Simulation summary

1. MgO, (001) face, 16.8 Å slab: GGA-PBEsol surface energy 1.03 J/m²; vs observed: surface energy 1.2 J/m² (rock-salt, (001) face)
2. ordered Mg<sub>0.75</sub>Zn<sub>0.25</sub>O (I4/mmm), (100) face, 8.5 Å slab: GGA-PBE surface energy 0.81 J/m²
3. Zr5CN4 (C2/m), (100) surface, 4.7 Å film: r²SCAN (remark: doubtful: it includes the strain energy of another functional's geometry) surface energy 2.82 J/m²
4. YAlN2 (R3m), (11-20) surface, 3.4 Å film: GGA-PBEsol (remark: doubtful: it includes the strain energy of another functional's geometry) surface energy 0.97 J/m²
5. (110)-oriented CoLiO₂ surface (P4/mmm), 8.3 Å film: WC (remark: doubtful: it includes the strain energy of another functional's geometry) surface energy 0.43 J/m²
6. ordered W<sub>0.75</sub>Mo<sub>0.25</sub> (Cmmm), (010) face, 6.7 Å slab: DFT-LDA (remark: doubtful: it includes the strain energy of another functional's geometry) surface energy 3.64 J/m²
7. Ti<sub>2</sub>AuCu (P4mm), (110) face, 9.0 Å slab: GGA-PBE (remark: doubtful: it includes the strain energy of another functional's geometry) surface energy 1.62 J/m²
8. galena (PbS) (Fm-3m), (110) face, 8.5 Å slab: PET-MAD-S 1.6 (machine-learned potential) surface energy 0.29 J/m²
9. AuCuAl<sub>2</sub> (P2<sub>1</sub>/m), (001) face, 12.6 Å slab: GGA-PBEsol surface energy 1.60 J/m²
10. ordered In<sub>0.75</sub>Al<sub>0.25</sub>As (Cm), (010) face, 6.3 Å slab: revTPSS (remark: doubtful: it includes the strain energy of another functional's geometry) surface energy 0.55 J/m²
11. 4H-Ag (P6<sub>3</sub>/mmc), (0001) face, 7.0 Å slab: WC (remark: doubtful: it includes the strain energy of another functional's geometry) surface energy 1.03 J/m²; vs observed: Ag (Fm-3m): mean surface energy 1.14 J/m²
12. IrRhAl<sub>2</sub> (P4/mmm), (110) face, 6.3 Å slab: PET-MAD-S 1.6 (machine-learned potential) surface energy 2.20 J/m²